Simulation summary

Formula & Symmetry & Case & Method & Remark & Voronoi atomic spin population ρ [electrons] \\
\hline
monoclinic HfO2 & - & complex formed by a tin-for-hafnium substitution and a calcium-for-hafnium substitution (SnHf–CaHf), charge -1, spin 1/2, about C1 symmetry, nucleus: Hf with 7 O at 1.98 to 2.32 Å, 2.09 Å from the atom with the most spin & r2SCAN on HSE06 geometries & this charge is never the stable one & -0.013 \\
4H-CSi & No. 186 & tantalum-for-silicon substitution (TaSi), 4H polytype, charge 0, spin 1/2, on the quasi-cubic site of Si, about C1 symmetry, nucleus: Si with 4 C at 1.87 to 1.91 Å, 2.99 Å from the atom with the most spin & r2SCAN on HSE06 geometries & not fully relaxed & 0.017 \\